Simulation summary

Compound  Case  Functional  Remark  Integrated spin density summed over all Ga sites [electrons]  Integrated spin density summed over all O sites [electrons]  Integrated spin density summed over all Zn sites [electrons]
β-gallium oxide  Zn–vacancy defect pair (Zn_Ga–V_O), charge 0, spin 1/2, on the O site with 3 Ga at a mean 1.91 Å and the Ga site with 6 O at a mean 2.00 Å, about C1 symmetry  PBEsol on HSE06 geometries  this charge is never the stable one  0.55  0.40  0.06